Simulation summary

atomic H adsorbed on Al/Ir-terminated IrAl(110) precovered with 8.8 Cl per nm², 1.02 nm² cell; rev-vdW-DF2 (remark: the surface itself rearranges); shortest interfacial H–Ir bond, adsorbate H to surface Ir 1.63 angstrom